Compound & Case & Theory & Remark & Result \\
\hline
vacancy-compensated Ca-doped Pca2₁ ZrO$_2$, Ca on 3.12% of cation sites and vacancies on 1.56% of O sites & (111) thin film under +2% epitaxial strain, equal biaxial, one Zr$_{31}$CaO$_{63}$ SQS supercell, single-domain, Cartesian 1 along the longest lattice vector of the polar cell, 3 along +P with fluorite as the zero of polarization & r2SCAN+rVV10 & not checked against measurements & elastic stiffness C$_{11}$ 286 GPa; elastic stiffness C$_{22}$ 361 GPa; elastic stiffness C$_{33}$ 365 GPa; elastic stiffness C$_{23}$ 116 GPa; elastic stiffness C$_{13}$ 84 GPa; elastic stiffness C$_{12}$ 110 GPa \\
wurtzite GaN with Nd on 8.33% of the cation sites & stress-free, one quasi-random Ga44Nd4N48 cell, single domain & DFT (r2SCAN) & not checked against measurements & elastic stiffness C$_{11}$ 310 GPa; elastic stiffness C$_{12}$ 129 GPa; elastic stiffness C$_{13}$ 103 GPa; elastic stiffness C$_{33}$ 333 GPa; elastic stiffness C$_{44}$ 83 GPa \\
orthorhombic (oIII, Pca2_1) Hf$_{0.75}$Zr$_{0.25}$O$_2$ with 4.69% of its oxygen sites left vacant without charge compensation & fully relaxed, one Hf$_{24}$Zr$_8$O$_{61}$ special quasirandom structure (SQS), single-domain, x_1 along the long axis and x_3 along P, with P referenced to fluorite & DFT (PBEsol) & not checked against measurements & elastic stiffness C$_{11}$ 370 GPa; elastic stiffness C$_{22}$ 372 GPa; elastic stiffness C$_{33}$ 347 GPa; elastic stiffness C$_{23}$ 124 GPa; elastic stiffness C$_{13}$ 116 GPa; elastic stiffness C$_{12}$ 151 GPa \\
wz-Al$_{0.67}$Sc$_{0.33}$N with a cation-site Ga concentration of 33.3% & no applied stress, one SQS realization with cell contents Sc$_{16}$Al$_{16}$Ga$_{16}$N$_{48}$, uniformly poled (one domain) & DFT (PBEsol) & not checked against measurements & elastic stiffness C$_{11}$ 284 GPa; elastic stiffness C$_{12}$ 142 GPa; elastic stiffness C$_{13}$ 126 GPa; elastic stiffness C$_{33}$ 208 GPa; elastic stiffness C$_{44}$ 83 GPa \\